Simulation summary

cubic BAs in F-43m, As<sub>B</sub>-V<sub>B</sub> associate, charge -1 | r2SCAN (remark: such values missed their lab check; one k-point can split like atoms by about 0.3 eV) | initial-state As 3d binding-energy shift from the perfect crystal (one atom 1.2 Å from the defect's centre): -0.84 eV | initial-state As 3d binding-energy shift from the perfect crystal (one atom 1.6 Å from the defect's centre): 0.47 eV | initial-state As 3d binding-energy shift from the perfect crystal (mean over 2 atoms 2.6 Å from the defect's centre): -1.73 eV | initial-state As 3d binding-energy shift from the perfect crystal (mean over 2 atoms 2.9 Å from the defect's centre): 0.29 eV | initial-state As 3d binding-energy shift from the perfect crystal (one atom 3.5 Å from the defect's centre): -1.12 eV | initial-state As 3d binding-energy shift from the perfect crystal (one atom 3.9 Å from the defect's centre): 0.21 eV